* amorphous In-Ga oxide (In:Ga = 2:1), In atom (bonded to 7 O; to 6 O without the defect; 2.63 Å from the defect) at interstitial H (charge -1; as a hydroxyl; nearest metals In at 2.6 Å, In at 2.6 Å, Ga at 2.8 Å, Ga at 2.9 Å and In at 2.9 Å): HSE06 on r2SCAN geometries (remark: such values missed their lab check, which had only other elements; a learned potential made the glass; it may ionize in a larger cell; metals trap two of the electrons, and in HSE06 such forms are almost never as stable as charge +1; includes a lasting rearrangement of the glass; the sign means little, as η is near 1) quadrupole coupling C_Q of ¹¹⁵In 160 MHz
* the reaction TiCpCl3* → TiCpCl2* + Cl* on Al-terminated γ-TiAl(110) precovered with 3.7 CH3CH(CH2)CH3 per nm², 1.37 nm² cell: rev-vdW-DF2 (remark: this method missed its lab check on clean surfaces' barriers; the surface itself rearranges; the barrier may be too high, as the path starts above the reactants' lowest state; the layer rearranges into a higher form than its reference, and a lower one may exist; may include a further rebuilding of the surface) activation barrier from the adsorbed reactant 0.77 eV
* W (Im-3m, #229), ordered alloy with Bi substituting for 1 of 16 W atoms, charge-neutral W15Bi cell with Pm-3m symmetry: RPBE mean lattice constant a (of the host's cell) 3.223 Å
* the reaction AlH3(N(CH3)3)* → AlH2(N(CH3)3)* + H* on Al-terminated Al3Ta(110) precovered with 8.6 CH3O per nm², 1.4 nm² cell: harmonic transition-state theory on RPBE//rev-vdW-DF2 (remark: the layer has a lower arrangement that the search missed; the surface itself rearranges; the layer rearranges into a higher form than its reference, and a lower one may exist; any barrier to entering the layer is left out; only an estimate, as no saddle converged; may be too fast, as any rise to the separated fragments isn't counted) log10 of the reaction probability per collision from the gas (300 °C, if the layer doesn't block it) -20.3
* the reaction Rh(CH2CHCHCH2)(Cp)* → Rh(Cp)* + CH2CHCHCH2* on Rh(111) precovered with 10.2 O per nm², 1.57 nm² cell: rev-vdW-DF2 (remark: this method missed its lab check on clean surfaces' barriers; any barrier to entering the layer is left out; DFT didn't follow the whole path) energy of the transition state relative to the gas-phase reactant -0.47 eV
* SiH3SiH2SiH2 on the Si-terminated CoSi2(111) surface bearing 3.4 acetylacetonate ligands per nm², 1.49 nm² cell, acac: acetylacetonate: rev-vdW-DF2 (remark: the surface itself rearranges; the layer has a lower arrangement that the search missed) shortest bond from adsorbate Si to surface Si 2.38 Å, longest Si-H bond length within the adsorbate 1.51 Å, longest Si-Si bond length within the adsorbate 2.40 Å
* beta-Si3N4, P_Si-V_N, N site with 3 Si ligands, mean bond length 1.74 Å, net spin moment 1 μB when the charge is -1 and 0 μB when it is -2: HISS (remark: one charge is never the lowest (negative U); such values missed their lab check) vertical emission energy if radiative (electron capture at charge -1) 0.31 eV, vertical photoionization energy (electron release from charge -2) 3.32 eV, vertical emission energy if radiative (hole capture at charge -2) 3.30 eV, vertical photoionization energy (hole release from charge -1) 6.32 eV
* amorphous In-Ga-Zn oxide (In:Ga:Zn = 1:1:2), O atom (bonded to 1 In and 3 Zn; to 1 In and 2 Zn without the defect; 3.88 Å from the defect) at an O vacancy (charge +2; the missing O was bonded to 1 In and 2 Zn; nearest metals Zn at 2.0 Å, Zn at 2.4 Å, In at 2.7 Å, Ga at 3.1 Å and Ga at 3.5 Å): LAK on r2SCAN geometries (remark: such values missed their lab check; a learned potential made the glass) quadrupole coupling C_Q of ¹⁷O -3.63 MHz